First-principles data

At the r²SCAN+rVV10 level, a neutral Zn atom on Ga's site in clean GaN(000-1)-(2×2) with Ga adatoms (1.05 nm² surface cell) (remark: the polar slab has an unscreened field) shows a mean length of the Zn atom's bonds to the host (in an adatom's place) of 2.06 Å, a mean Zn–host bond distance with Zn in the 2nd atomic layer of 2.11 angstrom, a mean length of the Zn atom's bonds to the host (in the fourth atomic layer) of 2.02 Å and a mean bond length ⟨d(Zn–host)⟩ for Zn at a site in the 6th atomic layer of 2.01 angstrom.